{"compound": "BiRuO5", "space_group": "P2_1", "method": "r2SCAN+rVV10", "calculated minimum direct energy gap [eV]": 0.20}
{"compound": "Ba6Si2OS", "space_group": "P2_1/c", "method": "HSE", "calculated minimum direct energy gap [eV]": 1.19}
{"compound": "YRhTiO5", "space_group": "Cmc2_1", "method": "r²SCAN", "calculated minimum direct energy gap [eV]": 1.00}
{"compound": "Fe2ZrO5", "space_group": "C2/c", "method": "HSE", "calculated minimum direct energy gap [eV]": 3.78}